[PBEsol + Kubo-Greenwood] zirconium nitride (space group Fm-3m), randomly placed Al atoms on Zr sites, c = 5.8/100 per lattice site, or 12% relative to Zr sites only, static ions, directional average (remark: not checked against measurements): residual electrical resistivity = 26.7 μΩ·cm, specific residual resistivity of the defects ρ_0/c = 4.6 μΩ cm per % of sites
[rev-vdW-DF2] H adatom on Ru(0001) at an initial EtCp coverage of 2.5 nm⁻², cell cross-section 1.59 nm^2 (remark: this method missed its lab check on clean surfaces): formation energy referenced to gas-phase H2 = -0.54 eV
[r²SCAN] AlPt (space group P213), Pt-Al divacancy (remark: not checked against measurements): binding energy (Al vacancy and Pt vacancy, positive means attraction) = 0.31 eV
[r2SCAN+rVV10//rev-vdW-DF2] transfer of one Cl atom from SiCl3N(C(CH3)(NCH(CH3)2))(CH(CH3)2)* to the Si-terminated CoSi2(111) surface, leaving SiCl2N(C(CH3)(NCH(CH3)2))(CH(CH3)2)* (remark: the same calculation in rev-vdW-DF2 missed its lab check; a lower, chelated state may have been missed): forward activation barrier from the adsorbed reactant = 1.11 eV